r2SCAN with spin–orbit coupling gives LaV(PO4)2 (#12) a magnetocrystalline anisotropy energy per unit volume of 0.018 MJ/m³ and an E_MCA of 0.017 meV per magnetic atom. r2SCAN with spin–orbit coupling gives LaFe (#69) a magnetocrystalline anisotropy energy per unit volume of 0.13 MJ/m³ and an E_MCA of 0.044 meV per magnetic atom. r2SCAN with spin–orbit coupling predicts that Co2Pd (#62) has a magnetocrystalline anisotropy energy per unit volume of 0.18 MJ/m³, an E_MCA of 0.021 meV per magnetic atom, a magnetocrystalline anisotropy field μ₀H_A of 0.35 T, a magnetic hardness parameter √(K/(μ₀M_s²)) of 0.36 and a theoretical maximum energy product of 264 kJ/m³. r2SCAN with spin–orbit coupling gives Hf6MnGa2 (#189) a magnetocrystalline anisotropy energy per unit volume of 0.17 MJ/m³ and an E_MCA of 0.18 meV per magnetic atom. r2SCAN with spin–orbit coupling gives CaMnCuAs2 (I-4m2) a magnetocrystalline anisotropy energy per unit volume of -0.0016 MJ/m³ and an E_MCA of -0.0010 meV per magnetic atom. r2SCAN with spin–orbit coupling gives MnRh14Cu (P4/mmm) a magnetocrystalline anisotropy energy per unit volume of -0.69 MJ/m³ and an E_MCA of -0.94 meV per magnetic atom. r2SCAN with spin–orbit coupling predicts that YHfCo2 (#123) has a magnetocrystalline anisotropy energy per unit volume of -0.38 MJ/m³ and an E_MCA of -0.082 meV per magnetic atom. r2SCAN with spin–orbit coupling predicts that Ni4Pt5 (C2/m) has a magnetocrystalline anisotropy energy per unit volume of 1.48 MJ/m³, an E_MCA of 0.28 meV per magnetic atom, a magnetocrystalline anisotropy field μ₀H_A of 6.9 T, a magnetic hardness parameter √(K/(μ₀M_s²)) of 2.51 and a theoretical maximum energy product of 59 kJ/m³.